Calculated properties

PBEsol ΔSCF on r2SCAN+rVV10 geometries run on bare Ru(0001), C atom (bonded to H, 2 C and Hf; one of 5 alike) of intact adsorbed HfCp(NMe2)3, coverage 0.99 per nm² (remark: not checked against measurements; the hole is probably overscreened in this small cell; a charge-transfer final state, so the main line may lie higher) finished: core-level C 1s binding-energy shift (relative to C bonded to H, 2 C and Hf in gaseous HfCp(NMe2)3, after adding the adsorbate-free surface's work function) = 0.37 eV